formula  space group  system  experimental value  functional  remark  magnetic moment [μB per atom]
MnNi₂Ga  Fm-3m, No. 225  -  saturation moment per atom = 1.04 μB  N12  -  0.9
Ta₂MnVPt₄  Cmmm, No. 65  -  -  r2SCAN  -  0.5
GdCu2In  Fm-3m  -  -  LDA+U  -  1.8
ZnCrF₆  R-3, No. 148  -  -  PBEsol  -  0.2
copper(II) metavanadate  P-1, No. 2  -  -  rMS-RPBEl  -  0.1
CeAu2Si2  I4/mmm  -  -  PBEsol+SOC  -  0.1
CuAgSe₄O₁₀  P-1, No. 2  -  -  r2SCAN+D3(BJ)  -  0.0
ordered MgMnSi₀.₇₅Ge₀.₂₅  I4mm, No. 107  uniaxial ε_[110] = +1.5%, ε⊥ = 0  -  HISS  not the ground state  1.4